Calculated properties

## sapphire (alumina), Y substitutional on Al neighboring a Ga substitutional on Al, charge -1, spin 1/2, about C1 symmetry, nucleus: Al with 6 O at 1.70 to 2.05 Å, 3.82 Å from the atom with the most spin
DFT-HSE06 results
remark: this charge is never the stable one; the isotropic part lacks core polarization
isotropic ²⁷Al hyperfine coupling a: 25.2 MHz
axial ²⁷Al hyperfine coupling b (A∥ = a + 2b): 1.41 MHz

## a-La2Si2O7, reaction La-O + H2S → La-SH + H-O of one molecule with one La-O bond, at one 2.64 Å bond picked for a low transition state and for a low product, with the attacked La bonded to 9 O, and the leaving O to 3 La at angles of 95° and 138° to the bond, in the product
r²SCAN+rVV10 results
remark: a learned potential made the glass; other bonds change too; the attacked bond doesn't fully break
Bader charge of the attacked La: 2.22 e
Bader charge of the leaving O: -1.32 e
Bader charge of the molecule's S: -0.63 e
Bader charge of the transferred H: 0.60 e

## gallium nitride [P63mc], ordered alloy with B substituting for 1 of 8 Ga atoms, WZ structure, P3m1 Ga7BN8 cell, charge state q = 0, tension ∥ [0001], other σ_ij = 0
DFT-PBEsol results
true tensile stress (at 1% tensile strain): 3.75 GPa
true tensile stress (at 2.5% tensile strain): 9.28 GPa
true tensile stress (at 5% tensile strain): 17.9 GPa
true tensile stress (at 6.2% tensile strain): 21.7 GPa
true tensile stress (at 7.5% tensile strain): 25.1 GPa
true tensile stress (at 8.8% tensile strain): 27.7 GPa

## ordered In0.25Al0.75P [P-43m], Li substitutional on In, alloy with ordered site occupancies
r²SCAN with HSE06 band edges + a polaron self-interaction correction results
remark: may be too deep; the host's gap may be too narrow
transition level above valence band (-1/-2): 1.04 eV
transition level below conduction band (-1/-2): 1.36 eV

## Ga_Si defect 0.4 Å beneath the Sc-terminated (010) surface of ScSi, b > a > c
BEEF-vdW on rescaled rev-vdW-DF2 geometries results
remark: the same calculation in rev-vdW-DF2 missed its lab check on pure metals; run without spin, though it may be magnetic
substitution energy (Ga taken from gaseous GaH3 minus 3/2 H2, Si returned to solid Si): -1.19 eV
segregation energy (from the like site 5.4 Å deep, negative if this site is favored): -0.30 eV

## the reaction 5 Mo(CO)6(g) + 3 SiH3CH3(g) → Mo5Si3(s) + 30 CO(g) + 3 H2(g) + 3 CH4(g)
CCSD(T) with measured sublimation enthalpies and rev-vdW-DF2's formation energy of the solid results
reaction enthalpy at 298 K: 8.38 eV

## gaseous GaMe2(hmds), name: (bis(trimethylsilyl)amido)dimethylgallium
G0W0@ωB97X-D3(BJ)//ωB97X-D3(BJ) results
remark: not checked against measurements
binding energy of occupied level 20 (counted from the highest, with levels of like energy grouped): 24.5 eV
binding energy of occupied level 21 (counted from the highest, with levels of like energy grouped): 25.5 eV
binding energy of occupied level 22 (counted from the highest, with levels of like energy grouped): 25.6 eV

## bare Ni(111), ordered monolayer of the thiol C12H23F3S (R-SH → RS* + ½ H2, R = 12,12,12-trifluorododecyl), 3.85 molecules per nm², 1 per cell
optB88-vdW on rev-vdW-DF2 geometries results
remark: not checked against measurements; noisy by about 0.05 eV
work function of the uncoated surface: 5.39 eV

## HfN [Fm-3m], free-standing 1.69 nm thick (111) film, 13 atomic layers, both faces Hf-terminated, 300 K, current along [10-1]
RPBE on rescaled r²SCAN geometries results
remark: not checked against measurements; functionals differ widely on its moments; another spin state competes
ballistic conductance per width (Fermi level shifted by -0.2 eV): 15.3 G₀/nm
ballistic conductance per width (Fermi level shifted by -0.1 eV): 14.6 G₀/nm
ballistic conductance per width (Fermi level shifted by +0.1 eV): 14.8 G₀/nm
ballistic conductance per width (Fermi level shifted by +0.2 eV): 15.0 G₀/nm

## reaction Rh(MeCp)(chd)* → Rh(cyclo[CH2CHCHCHCHCH])(MeCp)* + H* on Rh(211) precovered with 7.9 O per nm², 1.78 nm² cell, chd: 1,3-cyclohexadiene
harmonic transition-state theory on r²SCAN+rVV10//rev-vdW-DF2 results
remark: the same calculation in rev-vdW-DF2 missed its lab check on clean surfaces' barriers; the layer rearranges into a higher form than its reference, and a lower one may exist; an adsorbate's ring lies on the surface, and has nearly left its metal; the surface itself rearranges; the slab's lower magnetic state isn't used; may be too fast, as any rise to the separated fragments isn't counted
log10 of the forward rate constant in s⁻¹ (200 °C): 5.9
log10 of the forward rate constant in s⁻¹ (300 °C): 6.8
log10 of the forward rate constant in s⁻¹ (400 °C): 7.5

## reaction of HCl with Al(OH)2(H2O)–PH2 (model compound for AlP) that cleaves the Al–P linkage in aqueous solution, reactants plus 3 explicit H2O, preformed etchant complex conc. 1 M, incoming group attaches to the metal first
ωB97M-V/SMD//B3LYP-D4 results
remark: this method missed its lab check; includes the metal's uptake of water; the metal may hold too few waters
electronic energy of the product complex relative to the separated reactants: -146.3 kJ/mol

## α-cristobalite SiO2(101) with 4.9 single silanols per nm², reaction O-Ni(iPr-amd)* + H2O + H2O → O-Ni(OH)* + HiPr-amd + H2O (co-reactant's ligand exchange; following O-H* + Ni(iPr-amd)2 → O-Ni(iPr-amd)* + HiPr-amd; the grafted Ni is bonded to one O and one OH of the surface; iPr-amd = N,N'-diisopropylacetamidinato), 1.63 nm² cell
transition-state theory on RPBE//r²SCAN+rVV10 results
remark: r2SCAN+rVV10 missed its lab check on barriers; a higher saddle may lie on the way; a spin crossing wasn't calculated; the products lie above the transition state; the reference surface isn't in its lowest form; the reference surface relaxed to a lower form
log10 of the rate constant of crossing the barrier in s⁻¹ (from the adsorbed state, 100 °C): 8.6
log10 of the rate constant of crossing the barrier in s⁻¹ (from the adsorbed state, 200 °C): 9.6
log10 of the rate constant of crossing the barrier in s⁻¹ (from the adsorbed state, 300 °C): 10.3
log10 of the rate constant of crossing the barrier in s⁻¹ (from the adsorbed state, 400 °C): 10.7

## InGaZnO4 (R3m) containing 1.4×10²¹ cm⁻³ of La_Zn defects (11.1% of Zn sites), crystalline, separate Ga and Zn layers, periodic dopants (q = 0), undoped r2SCAN cell, w/o SOC
LAK on r²SCAN geometries results
remark: not checked against measurements
band velocity relative to the undoped band's (corrected for the array's band folding, at the Fermi surface): 0.99
spectral weight kept by the unfolded band (at the Fermi surface): 94 %
share of the band on La (at the Fermi surface): 1.2 %
share of the band on the replaced atom before doping (at the Fermi surface): 0.9 %

## amorphous In-Zn oxide (In:Zn = 2:1), O atom (bonded to 4 In; 3.48 Å from the defect) at an O vacancy (charge 0; the missing O was bonded to 3 In and 1 Zn; nearest metals In at 1.6 Å, Zn at 1.8 Å, In at 2.0 Å, In at 2.9 Å and In at 3.7 Å)
DFT-r2SCAN results
remark: such values missed their lab check; a learned potential made the glass; includes a lasting rearrangement of the glass
quadrupole coupling C_Q of ¹⁷O: 3.30 MHz
field-gradient asymmetry η: 0.11

## alpha-Ga2O3 [R-3c], interstitial Si, charge +4, no free-carrier scattering, 1e20 defects/cm³
PBEsol (partly with r²SCAN force constants) + T-matrix and Boltzmann transport results
remark: the same calculation in r2SCAN missed its lab check on dopants that give free carriers; the defect's scattering is probably a little low
mean phonon-defect scattering rate from the force-constant change alone (1.5 THz): 16 ns⁻¹
mean phonon-defect scattering rate from the force-constant change alone (2 THz): 53 ns⁻¹
mean phonon-defect scattering rate from the force-constant change alone (3 THz): 300 ns⁻¹
mean phonon-defect scattering rate from the force-constant change alone (4 THz): 170 ns⁻¹
mean phonon-defect scattering rate from the force-constant change alone (6 THz): 210 ns⁻¹
mean phonon-defect scattering rate from the force-constant change alone (8 THz): 250 ns⁻¹

## ordered Hf0.5Zr0.5O2 [P-1], Si substitutional on Zr, alloy with ordered site occupancies
DD-RSH-CAM results
remark: the carriers may be the host's own; a charge may not be stable; a further charge may be stable
highest stable charge: 2 e

## regular Si–Si bond near the relaxed Si0.5Ge0.5(001)/SiO2 interface, 0.7 Å into the Si0.5Ge0.5 from interface 2, total charge 0, reaction: Si-Si + H2 → Si-H + H-Si
RPBE + transition-state theory with a kT/h prefactor results
remark: one path at one site in one model; not checked against measurements
log10 of the zero-point-corrected forward rate per second (at 125 °C): -10.9
log10 of the zero-point-corrected forward rate per second (at 400 °C): -1.0
log10 of the zero-point-corrected reverse rate per second (at 125 °C): 1.9
log10 of the zero-point-corrected reverse rate per second (at 400 °C): 6.6

## wurtzite aluminum nitride [P63mc], Mo substitutional on Al, charge +2, spin 1/2, about Cs symmetry, nucleus: Al with 4 N at 1.85 to 1.95 Å, 3.17 Å from the atom with the most spin, mean of 2 alike
PBEsol on HSE06 geometries results
quadrupole coupling eQVzz/h of ²⁷Al: 8.06 MHz
net spin on the atom (in its Voronoi cell): 0.007 electrons

## fluorinated wurtzite ZnO(10-10) with 11.9 F per nm², surface Zn atom (bonded to 2 O and F, and to F of the adsorbate; 2.6 Å below the adsorbate-free surface's top heavy atom) beside reacted MoF6 (split into F5MoO (with O from the slab, on Zn) and F (on Zn)), θ = 0.75 nm⁻²
r²SCAN ΔSCF on r²SCAN+rVV10 geometries results
remark: its lab check passed, but had no case like this; the surface is metastable, as it has a lower form; its calibration, in a metal, may not carry over; other products may be lower
core-level Zn 2p3/2 binding energy (from the vacuum level of the adsorbate-free surface, calibrated to one measured line): 1028.53 eV

## amorphous Ga-Zn-O with Ga:Zn = 5:1, O atom (bonded to 3 Ga; 2.94 Å from the defect) at an O vacancy with one H 2.2 Å away (charge -1; as H on metal; the missing O was bonded to 2 Ga and 1 Zn; the metals nearest to the vacant site are Ga at 1.4 Å, Ga at 1.6 Å, Zn at 2.4 Å, Ga at 2.7 Å and Zn at 3.1 Å)
LAK on r²SCAN geometries results
remark: such values missed their lab check; a learned potential made the glass; metals trap two of the electrons
quadrupole coupling C_Q of ¹⁷O: 5.35 MHz

## iridium monosilicide [Pnma], Cu in solid solution, Δμ_i ≤ 0 and vacancy E_f ≥ 0 as the only bounds on the rich limits, no limits from other compounds
RPBE on r²SCAN geometries results
remark: the same calculation in r2SCAN missed its lab check; this route is in doubt
equilibrium activation energy of diffusion by Ir vacancies, from its most stable site (Ir-rich): 4.42 eV
equilibrium activation energy of diffusion by Ir vacancies, from its most stable site (Si-rich): 3.10 eV

## Al(CH3CH(CH2)CH3)2Cl adsorbed on Al/Cu-terminated η2-CuAl(001) (axes b < c < a)
detailed balance with unit sticking on r²SCAN+rVV10//rev-vdW-DF2 results
remark: the same calculation in rev-vdW-DF2 missed its lab check on binding energies
log10 of the desorption rate constant in s⁻¹ (200 °C): -3.1
log10 of the desorption rate constant in s⁻¹ (300 °C): 0.7
log10 of the desorption rate constant in s⁻¹ (400 °C): 3.3

## grain-boundary diffusion of Sc along the (10-12)[1-210] symmetric tilt boundary of hcp Ru
RPBE results
remark: the same calculation in r2SCAN missed its lab check
activation energy including any defect formation (along [1-210]): 3.38 eV
activation energy including any defect formation (along [10-1-1]): 4.17 eV
activation energy in the easiest direction minus the bulk's: -1.08 eV
activation energy in the easiest direction minus the bulk's, plus the segregation energy: -1.90 eV

## surface reaction AlCl* ⟶ Al* + Cl* on the Al/Ru-terminated RuAl(110) slab
RPBE//rev-vdW-DF2 results
remark: this method puts whole depositions too far uphill
reaction energy (each species adsorbed separately): 0.73 eV

## clean Mo(110) + 7.2 F/nm², recoil ejection of F from the surface, outermost F atom with 3 F-Mo bonds to the surface, recoil along the outward surface normal, 0.84 nm² cell, 0 K
PBEsol on r²SCAN geometries results
remark: the same calculation in r2SCAN missed its lab check on differences between elements' cohesive energies
frozen-atom removal energy (to take neutral F far away with every atom frozen): 5.67 eV

## Pt_3 supported on CH3-passivated Si(111), every top-layer Si atom capped by a single CH3, most stable configuration found, no reaction with the surface
r²SCAN+rVV10 results
remark: this method missed its lab check; may include a change of the surface itself; includes the cost of undoing the adatoms' reaction with the surface; includes a reaction with the surface; rests on an intact structure that is metastable against reacting with the surface
binding energy per atom against isolated adatoms (positive if bound): -0.80 eV

## H in place of one Si atom in the top plane of the Co/Si-terminated CoSi2(110) surface, H sits at the side of the vacancy, whose formation is included
RPBE on rescaled rev-vdW-DF2 geometries results
remark: the same calculation in rev-vdW-DF2 missed its lab check on pure metals; metastable, as the impurity lies lower away from the site
substitution energy (H taken from gaseous ½ H2, Si returned to solid Si): 1.18 eV
segregation energy (from the like site 3.8 Å deep, negative if this site is favored): -0.81 eV

## a shorted capacitor of polar (Pca21) ZrO2 (001) between Co-ended CoSi2(001) electrodes, 8 cation planes thick, fluorite-type CoSi2 strained to fit the film, abrupt single-domain model, polarization counted from cubic fluorite, polarized from bottom to top, with one O moved from the film's outermost layer into the electrode at the top interface, one per 53 Å², neutral cell, planes counted from the interface that the polarization points away from
r²SCAN+rVV10 results
remark: not checked against measurements
mean cation Bader charge in cation plane 7: 2.67 e
mean cation Bader charge in cation plane 8: 2.31 e

## short-circuited ZrB2(0001)/ZrO2(001)/ZrB2(0001) capacitor with a polar Pca2_1 film and B-terminated electrodes, single-domain film of 8 cation layers, sharp interfaces, ZrB2 (AlB2 structure) strained to the film lattice, P relative to cubic fluorite
PBEsol on r²SCAN+rVV10 geometries results
remark: the same calculation in HSE06 missed its lab check
electron barrier (interface that the polarization points toward): 1.82 eV
hole barrier (interface that the polarization points toward): 2.07 eV

## displacement of 2 H2O from aqueous [Ir(H2O)6]³⁺ by one C3H2O4²⁻ ion to form [Ir(C3H2O4)(H2O)4]⁺, ligand, in any protonation state: malonate
PBE0-D3(BJ)/SMD//B3LYP-D4 with 12 explicit outer waters results
remark: the same calculation in ωB97M-V/SMD missed its lab check; the method's mean absolute error on like measurements is 3.3 log units
log10 of the binding constant at 25 °C: 15.3

## the reaction CCCHCCF* → CCCHCC* + F* on Al/Cu-terminated θ-CuAl2(101)
rev-vdW-DF2 results
remark: not checked against measurements
reaction energy (each species adsorbed separately): -1.75 eV

## amorphous In-Ga oxide (In:Ga = 2:1), In atom (bonded to 6 O at 2.09 to 2.31 Å), defect-free, quenched sample 3
LAK on r²SCAN geometries results
remark: such values missed their lab check, which had only other elements; a learned potential made the glass
quadrupole coupling C_Q of ¹¹⁵In: -118 MHz